Calculated properties

Crystal & Symmetry & Theory & Result \\
\hline
InAuPdZr & F-43m & DFT (r2SCAN) & mass per unit volume 11.38 g/cm^3; cohesive energy per atom 4.55 eV atom⁻¹; total DOS at the Fermi energy 0.40 per eV per atom \\
CrBa$_{2}$SbO$_{6}$ & Fm-3m & r²SCAN+rVV10 & ΔH$_{f}$ -2.60 eV atom⁻¹ \\